With HSE06 on r2SCAN geometries, we obtain for a Zn atom (bonded to 4 O; 2.58 Å from the defect) at interstitial H (charge -1; as a hydroxyl; nearest metals Ga at 2.5 Å, Zn at 2.6 Å, Zn at 2.7 Å, In at 2.7 Å and Zn at 2.8 Å) in amorphous InGaZnO4 quenched at 270 K/ps (remark: such values missed their lab check; a learned potential made the glass; it may ionize in a larger cell; metals trap two of the electrons, and in HSE06 such forms are almost never as stable as charge +1; includes a lasting rearrangement of the glass) a ⁶⁷Zn C_Q of -23.8 MHz.
With HSE06 on r2SCAN geometries, we obtain for a Zn atom (bonded to 4 O; 2.42 Å from the defect) at interstitial H (charge -1; as H on metal; nearest metals Ga at 1.6 Å, Ga at 2.4 Å, Zn at 2.4 Å, Zn at 2.9 Å and In at 3.2 Å) in amorphous phase of In-Ga-Zn-O with 5:1:6 cation stoichiometry (remark: such values missed their lab check; a learned potential made the glass; usually not the lowest form at this charge) a ⁶⁷Zn C_Q of 10.6 MHz.